Calculated properties

MgZn2(AsO4)2 in P21/c, #14, H interstitial (H_i), at the allowed chemical potentials that minimize its formation energy / r2SCAN with HSE06 band edges / charge-state +1 formation energy (EF at the VB maximum): -2.07 eV / charge-state 0 formation energy (EF at the VB maximum): 1.90 eV / charge-state -1 formation energy (EF at the VB maximum): 5.37 eV
(011)-oriented PbCl2-type EuCl2 surface, Cl termination above Cl and Eu / r2SCAN+rVV10 / vertical relaxation of surface chlorine (negative towards the centre of the slab): -0.13 Å
(10-1)-oriented SrSnSiS4 surface in P21/m, #11, Sr termination above S / DFT-r2SCAN / energy separation of unfilled surface states below the conduction-band bottom: 0.15 eV / scalar surface stress ½ Tr f (positive if tensile): 0.0 N/m
Tl3VSe4 in I-43m, F on Se's site / DFT-HSE06 / ε(0/1+) − Ev: 1.18 eV / Ec − ε(0/1+): 1.12 eV / ε(1−/0) − Ev: 1.42 eV / Ec − ε(1−/0): 0.88 eV
K2(OH)Br in P21/m, #11, O vacancy (VO) / DD-RSH-CAM (remark: further charges may be stable) / ε(0/2+) − Ev: 3.51 eV / Ec − ε(0/2+): 4.21 eV
CoNbO4 in C2/m, #12, Co vacancy (VCo) / DFT-HSE06 / ε(0/1+) − Ev: 0.06 eV / Ec − ε(0/1+): 3.31 eV / ε(2−/0) − Ev: 1.34 eV / Ec − ε(2−/0): 2.03 eV / ε(3−/2−) − Ev: 1.67 eV / Ec − ε(3−/2−): 1.69 eV
beta-Li3PO4, H interstitial (H_i) / DFT-HSE06 / ε(1−/1+) − Ev: 4.90 eV / Ec − ε(1−/1+): 3.11 eV
(10-2)-oriented Sr3W2O9 surface in C2/c, #15, O termination above O and O / DFT-r2SCAN / surface energy γ: 0.59 J/m2
Ba2IrO4 in I4/mmm, (001) surface, ending in O over Ba / DFT-r2SCAN / work function: 1.92 eV
(01-12)-oriented AgRuO3 surface in R-3, #148, O termination above O, from the bulk band edges / DFT-HSE06 / E_vac − E_VBM: 7.10 eV
(110)-oriented Aurivillius-phase SrBi2Ta2O9 surface in Cmc21, #36, BiO termination above O, from the bulk band edges / DFT-HSE06 / electron affinity: 3.62 eV; vs measured: SrBi2Ta2O9 (Cmc21): electron affinity 3.4 eV (film, XPS)
ordered WSe0.5S1.5 in Pm, #6, S-on-W antisite defect (SW), 1b position, fractional coordinates 0.49, 0.5, 1.0 / r2SCAN+rVV10 with HSE06 band edges / ZPL for capture of a valence-band hole (initial charge state -1): 0.77 eV / reorganisation energy λ for hole capture by a centre of charge -1: 0.03 eV / Eem (radiative h⁺ capture, initial charge -1): 0.74 eV / emission FWHM at 300 K for hole capture in charge state -1: 0.09 eV
Sr2MgH6 in P-3m1, #164, substitutional Er on the Sr site (ErSr) / r2SCAN with HSE06 band edges (remark: further charges may be stable; 4f levels left out) / ε(0/1+) − Ev: 3.06 eV / Ec − ε(0/1+): 0.66 eV
ordered Ba0.25Sr0.75F2 in Pm-3m, #221, Sr vacancy (VSr) / r2SCAN with HSE06 band edges (remark: further charges may be stable) / zero-phonon transition energy for electron capture by the q = -1 defect: 5.56 eV / E_rel (e⁻ capture at q = -1): 2.65 eV / avg. phonon energy (e⁻ capture at q = -1): 47 meV / lower-bound estimate of the Huang–Rhys parameter S for electron trapping in charge state -1: 56.3 / classical barrier height Eb for radiationless electron capture at defect charge -1: 0.80 eV / emission peak energy for radiative electron capture in charge state -1: 2.91 eV
(101)-oriented Mg2NF surface in I41/amd, #141, F termination above Mg / DFT-r2SCAN / surface energy γ: 1.07 J/m2
(10-11)-oriented YbMo6Se8 surface in R-3, #148, half a plane of Yb termination above Se / DFT-r2SCAN / scalar surface stress ½ Tr f (positive if tensile): -1.1 N/m